{"formula": "BeCd₆Se₇", "sg": "R3, #146", "xc": "LDA", "electron band mass [m0]": 0.06}
{"formula": "AlLiSe₂", "sg": "I4̄2d, #122", "case": "uniaxial [100] strain of -0.8%", "xc": "PBEsol", "hole eff. mass (directional harmonic avg.) [m0]": 0.540, "total energy per atom referenced to zero strain [meV per atom]": 0.181, "uniaxial tensile stress (negative in compression) [GPa]": -0.250}